Computed values

formula  symmetry  case  functional  remark  result
rhombohedral AgCl6Li2Tl  #146  Ge-for-Tl substitution, 1 out of 4  r2SCAN+rVV10  -  total magnetization of the cell 1 Bohr magnetons; maximum site-projected spin moment 0.259 Bohr magnetons
monoclinic As3Cs2Mg2P3Zn6  #5  -  r2SCAN-L  -  direction-averaged hole mass mh (harmonic mean) 0.415 mₑ
orthorhombic Cs2PtSSe  #44  neutral antisite S on the Se sublattice, 35-atom cell, μi = μi(pure element)  DFT-PBEsol  -  ΔEf -0.16 eV
tetragonal Be3O4Zn (100)  #121  thickness t = 10.0 Å  DFT-PBEsol  -  ionization energy 6.87 eV
Sn3Se4  R-3m  sheet, 2 layers  DFT-r2SCAN  -  workfunction 5.15 eV
orthorhombic Ba2CaF6 (010)  #71  thickness t = 8.9 Å  optB88-vdW  doubtful: it includes the strain energy of another functional's geometry  surface energy per unit area 1.63 J m-2
orthorhombic Al3Co3Li3Nb2Ta  #44  -  DFT-PBEsol  doubtful  conduction-band effective mass 0.31 mₑ
orthorhombic NiV  #51  -  SevenNet-l3i5 (machine-learned potential)  -  cell volume per atom 11.7 A^3/atom
trigonal Cu2Pt3  #164  -  DFT (LDA)  doubtful: it includes the strain energy of another functional's geometry  formation energy from the elements -0.09 eV/atom
As2BaNiTi  -  (100) thin film, thickness ≈ 12 Å  DFT-PBEsol  -  lattice parameter a 3.987 Å; b-axis length 13.14 Å; average nearest-neighbor distance 2.583 Å; vertical height h between the lowest and highest atoms 10.27 Å
rhombohedral CSScY (11-20)  #160  thickness t = 8.9 Å  EV93  -  ionization energy 2.91 eV
rhombohedral Cu3Mn3Se8  #166  Fe-for-Cu substitution (4-fold site), 1 out of 6  DFT-PBEsol  -  lattice parameter a 7.060 Å; unit-cell parameter c 17.93 Å; average bond length at the dopant site (4 nearest neighbors) 2.288 Å; volumetric strain based on volume per atom -0.439 %